Computed values

According to rev-vdW-DF2, Ni(CH2CHCH2)Cp adsorbed on Ni-terminated δ-Ni2Si(100) (axes b < a < c) precovered with 22.9 Ni per nm² (periodic surface cell of 1.05 square nanometres) (remark: this method missed its lab check on clean surfaces) has a formation energy (against Ni(CH2CHCH2)Cp(g)) of -3.97 eV and a change in adsorption energy from the clean surface (positive if weaker) of -0.72 eV.
According to rev-vdW-DF2, C2H6 adsorbed on Al-terminated D023-ZrAl3(110) (remark: this method missed its lab check) has an adsorption energy (negative if bound) of -0.21 eV and a formation energy (against CH4(g) and H2(g)) of 0.50 eV.